According to r2SCAN, neutral H in an interstitial position in Cd4Hg2S5Se (P3m1) (36-atom cell, chemical potentials of the pure elements) (remark: doubtful: the cell, or its vacuum, may be too small for this result) has a defect formation energy of 1.1 eV.

At the r2SCAN+SOC level, neutral H in an interstitial position in Al4Hf2ZrC6 (R-3m) (52-atom cell, chemical potentials of the pure elements) (remark: doubtful: it includes the strain energy of another functional's geometry) shows a defect formation energy of -0.1 eV.

According to r2SCAN, a neutral vacant Mo site in TiMo2Pt (P4_2/mmc) (32-atom cell, chemical potentials of the pure elements) has a defect formation energy of 2.2 eV.

At the PBEsol level, a neutral vacant C site in Zr2PbC MAX phase (32-atom cell, chemical potentials of the pure elements) shows a defect formation energy of 3.2 eV.

According to HSE06, a neutral vacant Ca site (site 2 of 2) in Ca2RuAgO6 (R3) (40-atom cell, chemical potentials of the pure elements) (remark: doubtful: it includes the strain energy of another functional's geometry) has a defect formation energy of 9.4 eV.

At the r2SCAN level, a neutral vacant O site (site 1 of 2) in Ca2VO3 (Immm) (36-atom cell, chemical potentials of the pure elements) shows a defect formation energy of 6.5 eV.

According to r2SCAN, a neutral U vacancy in UVC2 (Pnma) (32-atom cell, from the pure elements) has a defect formation energy of 5.7 eV.

According to HSE06, a neutral vacant O site (site 3 of 4) in Mg3Cd3Zn2O8 (C2/m) (32-atom cell, chemical potentials of the pure elements) has a defect formation energy of 3.8 eV.

According to vdW-DF2, a neutral vacant Hg site in BeHgGeSe4 (I-4) (35-atom cell, chemical potentials of the pure elements) (remark: doubtful: it includes the strain energy of another functional's geometry) has a defect formation energy of 0.9 eV.

At the MACE-MPA-0 (machine-learned potential) level, a neutral La vacancy (13-fold site) in La3ZnO (Imma) (30-atom cell, from the pure elements) (remark: doubtful: a label or description may not fit the structure that was computed) shows a defect formation energy of 1.0 eV.

According to HSE06+D3(BJ), a neutral I-on-Pb antisite defect in La2PbI2 (R-3m) (35-atom cell, chemical potentials of the pure elements) (remark: doubtful: it includes the strain energy of another functional's geometry) has a defect formation energy of -1.2 eV.

According to rVV10, a neutral vacant S site (site 5 of 8) in Hf2ZrTiS8 (P3m1) (36-atom cell, chemical potentials of the pure elements) has a defect formation energy of 4.0 eV.

At the PET-MAD-S 1.6 (machine-learned potential) level, a neutral In-on-Sn antisite defect (next to 3 Ag, 3 In and 6 Sn) in Ag3In7Sn2 (P3m1) (36-atom cell, chemical potentials of the pure elements) shows a defect formation energy of -0.2 eV.

At the PBEsol level, a neutral vacant Ge site in Cu7Ge (Fm-3m) (germanium-rich, 32 atoms/cell) shows a defect formation energy of 1.5 eV.

According to LDA, a neutral native Na interstitial in Na2Ga2GeS6 (Fdd2) (44-atom cell, chemical potentials of the pure elements) (remark: doubtful: it includes the strain energy of another functional's geometry) has a defect formation energy of -0.2 eV.

At the SevenNet-0 (machine-learned potential) level, a neutral vacant Al site (12-fold site) in Ca2PdCuAl4 (Amm2) (32-atom cell, chemical potentials of the pure elements) shows a defect formation energy of 1.4 eV.

At the PET-OMat-S (machine-learned potential) level, a neutral vacant Al site (site 1 of 5) in InAl5Sb6 (P3m1) (48-atom cell, chemical potentials of the pure elements) shows a defect formation energy of 2.2 eV.

At the r2SCAN level, a neutral vacant Se site (site 2 of 4) in MgZn7S4Se4 (P1) (32-atom cell, chemical potentials of the pure elements) shows a defect formation energy of 3.7 eV.

At the HSE06 level, a neutral vacant Se site (site 3 of 3) in TaWSe3Te (P-6m2) (36-atom cell, chemical potentials of the pure elements) (remark: doubtful: it includes the strain energy of another functional's geometry) shows a defect formation energy of 3.9 eV.

At the r2SCAN level, a neutral vacant Zn site in Cu2ZnSiSe2Te2 (Fmm2) (32-atom cell, chemical potentials of the pure elements) (remark: doubtful: it includes the strain energy of another functional's geometry) shows a defect formation energy of 1.1 eV.

According to PET-OMat-S (machine-learned potential), a neutral vacant Te site in Y4As3Te (Pmmm) (32-atom cell, chemical potentials of the pure elements) has a defect formation energy of 3.3 eV.

According to SevenNet-0 (machine-learned potential), a neutral vacant Ti site in CaPbTi2O6 (Amm2) (30-atom cell, chemical potentials of the pure elements) has a defect formation energy of 13.1 eV.

At the r2SCAN+rVV10 level, a neutral vacant Pt site (next to 6 Se) in Sn2Pt2S3Se5 (P3m1) (48-atom cell, chemical potentials of the pure elements) shows a defect formation energy of 4.0 eV.

According to r2SCAN, a neutral In vacancy (site 1 of 2) in In3Ga2N5 (Imm2) (30-atom cell, from the pure elements) has a defect formation energy of 6.1 eV.

At the PBEsol level, a neutral native Fr interstitial in Fr2Ni3S4 (Fmmm) (36-atom cell, chemical potentials of the pure elements) shows a defect formation energy of 1.5 eV.

According to PBEsol, a neutral vacant Si site in BaZnAlSi2 (I-4m2) (25-atom cell, chemical potentials of the pure elements) has a defect formation energy of 1.0 eV.

According to LDA, a neutral Tl-on-Sn antisite defect in TlSnCl3 (R-3) (30-atom cell, chemical potentials of the pure elements) (remark: doubtful: it includes the strain energy of another functional's geometry) has a defect formation energy of 0.7 eV.

At the PET-MAD-S 1.6 (machine-learned potential) level, a neutral native Y interstitial in La6YS8 (I4/mmm) (30-atom cell, chemical potentials of the pure elements) shows a defect formation energy of -1.6 eV.

According to r2SCAN, a neutral vacant As site (site 1 of 2) in In3PAs2 (P2_1) (24-atom cell, chemical potentials of the pure elements) has a defect formation energy of 2.8 eV.

At the r2SCAN level, a neutral In-on-Y antisite defect (next to 2 In and 4 Se) in Y5InSe4 (I4/m) (30-atom cell, chemical potentials of the pure elements) shows a defect formation energy of 2.5 eV.

According to rVV10, a neutral vacant S site (site 1 of 3) in W3MoS3Te5 (P1) (24-atom cell, chemical potentials of the pure elements) has a defect formation energy of 3.5 eV.

At the r2SCAN level, a neutral Ta vacancy in Ti2TaRu4Al (R3m) (32-atom cell, from the pure elements) shows a defect formation energy of 4.9 eV.